{"compound": "Cu2BeSiTe4", "space_group": "I-42m", "system": "F on Te's site, in the growth that favours it most", "method": "r2SCAN+rVV10 with HSE06 band edges", "formation energy (charge +1, Fermi level at VBM) [eV]": 2.53, "formation energy (charge -1, Fermi level at VBM) [eV]": 2.93, "formation energy (charge -2, Fermi level at VBM) [eV]": 3.81, "formation energy (charge -3, Fermi level at VBM) [eV]": 5.13}
{"compound": "hexagonal Ti2TlC", "space_group": "P6_3/mmc", "method": "r2SCAN", "ΔEf [eV/atom]": -0.68}